Crystal & Symmetry & Functional & Remark & Mixing energy relative to Al2O3 and Ga2O3 in the C2/m structure [meV per atom] \\
\hline
Al3GaO6 & Cm & WC & doubtful: it includes the strain energy of another functional's geometry & -5.174 \\